| compound | symmetry | functional | N(E) within ~0.4 eV of E_F [states/eV per atom] |
|---|---|---|---|
| A15 IrV3 | Pm-3n | vdW-DF | 0.913 |